Calculations on Cu4In2SnSb (Pm) with r2SCAN (remark: doubtful: the reference from which the result counts may be unsound) yield a mixing energy relative to Cu₂InSn and Cu₂InSb in the Pmc21 structure of 7.361 meV per atom.